PBE gives Hf₃GeO₈ in #115 (remark: doubtful: it includes the strain energy of another functional's geometry) a ΔHf of -2.94 eV atom⁻¹.

PBEsol predicts that rhombohedral perovskite KNbO₃ (ε = +2% along [112̄0], all other strain components zero) has an electron effective mass m* of 0.62 m₀.

r²SCAN predicts that fluorite CaF₂ ((111) plane strained biaxially by +1%, remaining dimensions unchanged) has a lowest optical phonon frequency at Γ (imaginary shown as negative) of 244.4 1/cm and an ε∞ (isotropic average) of 2.179. When unstrained CaF2 (fluorite, Fm-3m) is measured, the electronic permittivity is 2.06 (at optical frequencies).

SevenNet-l3i5 (machine-learned potential) predicts that HfSnS₄ in #7 has an atomic volume of 20.9 Å³ per atom.

PBE predicts that Sr₂SbVO₆ in #6 (uniaxial strain ε = +1% along [100]) has a D(E) averaged from about 0.2 eV below to about 0.2 eV above EF of 0.169 states/eV per atom, a spin polarisation near the Fermi level of 71.20 %, a maximum local spin moment of 0.629 μB, an energy difference ΔE with respect to the unstrained lattice of 0.371 meV/atom and a uniaxial stress σ (positive in tension) of 0.817 GPa.

LDA predicts that ThGeSe in #139 has a calculated electronic band gap of 0.00 eV.

HSE06 predicts that NaSnN in #186 has a calculated minimum direct band gap of 2.230 eV.

AM05 predicts that SnSi3 in R3m (+1.5% uniaxial strain along [11-20], other dimensions held) has a lowest optical phonon frequency at Γ (imaginary shown as negative) of 77.76 1/cm.